- iron gallium silicide (Fe6GaSi) in P4/mmm, tetragonal: HSE06 (remark: doubtful: it includes the strain energy of another functional's geometry) formation energy 0.0 eV/atom
- titanium oxide (Ti2O3) in Pbcn, orthorhombic: SCAN+rVV10 (remark: doubtful: it includes the strain energy of another functional's geometry) formation energy -3.2 eV/atom; vs lab value: Ti2O3 (R-3c): formation enthalpy -1520 kJ/mol (298 K)
- strontium magnesium bismuth phosphide (Sr4Mg2Bi3P) in Cm, monoclinic: PBEsol formation energy -0.9 eV/atom
- LuSc3Ni2Ga2 in I4mm: SevenNet-0 (machine-learned potential) formation energy -0.6 eV/atom
- In3NAsSb in Cm, monoclinic: PBEsol formation energy 0.0 eV/atom
- Sc3CoAg2 intermetallic in Cmmm, orthorhombic: r2SCAN formation energy -0.2 eV/atom
- Sr2Pd3ZnAlGa3 in Cm, monoclinic: r2SCAN formation energy -0.7 eV/atom
- Ge2AlTaO6 in R3, rhombohedral: r²SCAN+rVV10 formation energy -2.4 eV/atom
- ZrVMoGa4 intermetallic in I-4m2, tetragonal: HSE06 formation energy -0.4 eV/atom
- HfTa2Rh3Zn6 intermetallic in Cmm2, orthorhombic: r²SCAN+SOC formation energy -0.3 eV/atom
- TiCo6Sn6 intermetallic in P6/mmm, hexagonal: r2SCAN (remark: doubtful) formation energy 0.0 eV/atom
- Ti3Fe2Pd in P4/mmm: TM (remark: doubtful: it includes the strain energy of another functional's geometry) formation energy -0.4 eV/atom
- Ca4Zn3Cu3Al2 intermetallic in Pm, monoclinic: LDA (remark: doubtful: it includes the strain energy of another functional's geometry) formation energy -0.3 eV/atom
- Ti3AsSe3 in P63/m, hexagonal: r2SCAN formation energy -1.3 eV/atom
- ordered Ba0.5Sr0.5Ta0.5Nb0.5O3 in F-43m, cubic: PBEsol formation energy -3.0 eV/atom
- ordered LiIn0.5Ga0.5S2 in I-4, tetragonal: HSE06 formation energy -1.1 eV/atom